Computed values

## BiRuO5 (P1)
r²SCAN+rVV10 results
E_exf (no vdW term): 4 meV/Å²

## Ag2ZnSiTe4 (I-42m)
HSE06+D3 results
theoretical min. direct gap: 1.10 eV
theoretical energy gap including spin-orbit interaction: 0.86 eV
density: 5.97 g/cc
energy relative to competing phases: 37 meV per atom

## As1 Cu1 Hf2(10-1) surface (P21/m)
the study of adsorption in HSE06+D4 (starting from r²SCAN's structures) results
energy change on hydrogen adsorption using the HSE06 hybrid functional with Grimme's D4 dispersion: -0.66 eV

## Au3 Ba1 Mg2(11-21) surface (P6/mmm)
r2SCAN results
surface energy per unit area: 0.66 J/m^2